Q: What does r2SCAN on HSE06 geometries give for a pair made of an Ag-on-Zn substitution and a N-on-O substitution (Ag$_{Zn}$–N$_{O}$) in wurtzite ZnO (charge -1, spin 1/2, about C3v symmetry, nucleus: O with 4 Zn at 1.98 Å, 5.41 Å from the atom with the most spin) (remark: in a test radical the isotropic part was over 25% off the all-electron value)?
A: The ¹⁷O Fermi contact term is -2.24 MHz and the anisotropic ¹⁷O hyperfine coupling constant b (A∥ = a + 2b) is -0.23 MHz.